{"formula": "tetragonal YMn2Ge2C", "sg": "P4/mmm, tetragonal", "case": "↑↓↑↓ spin stacking of (110) planes", "xc": "PBE", "net moment [μB/atom]": 0.00}
{"formula": "hexagonal Gd2Re3Os", "sg": "P63/mmc, hexagonal", "xc": "PBE+U", "net moment [μB/atom]": 2.33}
{"formula": "trigonal Ag2CoAl", "sg": "P3m1, trigonal", "case": "under 2.5 GPa", "xc": "BLYP", "net moment [μB/atom]": 0.25}
{"formula": "VNbO4", "sg": "I-4m2", "case": "spins ferromagnetic", "xc": "r2SCAN", "net moment [μB/atom]": 0.33}
{"formula": "tetragonal Mg2CuZnO4", "sg": "P4mm, tetragonal", "xc": "PBEsol", "net moment [μB/atom]": 0.09}
{"formula": "Zr2VN3", "sg": "P-3m1", "case": "on the lattice of Zr2NbN3", "xc": "LDA", "net moment [μB/atom]": 0.00}
{"formula": "MnFeGaAs", "sg": "P21", "case": "+2.25% biaxial strain in the (010) plane, other dimensions held", "xc": "PBEsol", "net moment [μB/atom]": 0.77}
{"formula": "CoFe", "sg": "P-3m1", "lab value": "CoFe (CsCl type (B2), Pm-3m): saturation moment per atom = 2.35 μB (atomically ordered)", "xc": "PBEsol", "remark": "doubtful", "net moment [μB/atom]": 0.00}
{"formula": "monoclinic AgCrP2Se6", "sg": "C2, monoclinic", "xc": "PBEsol", "net moment [μB/atom]": 0.30}
{"formula": "Mo4GaSe4S4", "sg": "Cm", "case": "-2.25% uniaxial strain along [001], other dimensions held", "xc": "PBEsol", "net moment [μB/atom]": 0.06}
{"formula": "tetragonal LuPrSn6", "sg": "P4/mmm, tetragonal", "case": "ε_biax = -0.8% in the (001) plane", "xc": "r2SCAN", "net moment [μB/atom]": 0.32}
{"formula": "K3CrF7", "sg": "P4/mbm", "xc": "PBE+U", "net moment [μB/atom]": 0.18}
{"formula": "cubic Ba2NiCdC6", "sg": "Fm-3m, cubic", "xc": "PBEsol", "remark": "doubtful", "net moment [μB/atom]": 0.27}
{"formula": "monoclinic Fe2NiPdB4", "sg": "Pm, monoclinic", "xc": "PBEsol", "net moment [μB/atom]": 0.03}
{"formula": "A15 V3Ga", "case": "shear strain of +5.4% between the [001] and [110] directions", "xc": "LDA", "net moment [μB/atom]": 0.00}
{"formula": "monoclinic Ba4Mg3NiF16", "sg": "Cm, monoclinic", "xc": "PBE+U", "net moment [μB/atom]": 0.08}
{"formula": "orthorhombic KMnF5", "sg": "Cmce, orthorhombic", "xc": "r2SCAN", "net moment [μB/atom]": 0.43}
{"formula": "MnCdC2O6", "sg": "R-3", "case": "on the lattice of MnFeC2O6", "xc": "PBEsol", "net moment [μB/atom]": 0.50}
{"formula": "Cu2CoSn", "sg": "Fm-3m", "xc": "LDA (VWN)", "net moment [μB/atom]": 0.19}
{"formula": "orthorhombic Hg2MnAlO5", "sg": "Ima2, orthorhombic", "xc": "PBE+U", "net moment [μB/atom]": 0.44}
{"formula": "xifengite (Fe5Si3)", "case": "ε_biax = +1% in the (0001) plane", "lab value": "unstrained Fe5Si3 (D8_8 (Mn5Si3 type), P63/mcm): saturation moment per atom = 0.606 μB (0 K)", "xc": "PW91", "net moment [μB/atom]": 0.93}
{"formula": "PdNiAg2", "sg": "Pmmm", "case": "spins ferromagnetic", "xc": "PBE", "net moment [μB/atom]": 0.13}
{"formula": "orthorhombic K2FeNiF6", "sg": "Pbam, orthorhombic", "xc": "r2SCAN", "net moment [μB/atom]": 0.00}
{"formula": "NiO", "case": "sheet", "xc": "PBE", "net moment [μB/atom]": 0.53}